Within MACE-MPA-0+D3(BJ) (machine-learned potential), orthorhombic Sb4S3Se3 (space group Pmc2_1) (under uniaxial strain of +3.6% in the [001] direction) is found to have an energy relative to the unstrained cell of 2.829 meV/atom and a uniaxial stress, positive in tension of 0.914 GPa.

Within GFN1-xTB (tight binding), tetragonal HfSi5N8 (space group I-4) is found to have an elastic constant C33 of 246.5 GPa, an elastic constant C44 of 80.92 GPa, a Poisson's ratio (Hill average) of 0.343, a longitudinal speed of sound in a polycrystal of 7.739 km/s, a transverse speed of sound in a polycrystal of 3.781 km/s and an elastic Debye temperature of 568.0 K.

Within PBEsol, L10 NiZn (space group P4/mmm) ((001) plane strained biaxially by +2%) is found to have a density of states within about 0.2 eV of the Fermi level of 0.424 states/eV per atom, a mean Fermi velocity of 5.641 10⁵ m/s, an energy relative to the unstrained cell of 2.083 meV/atom and a mean in-plane stress, positive in tension of 0.732 GPa.

MnCrO2 (space group I41/amd) was studied in PBE, where its volume equals 11.9 Å³ per atom.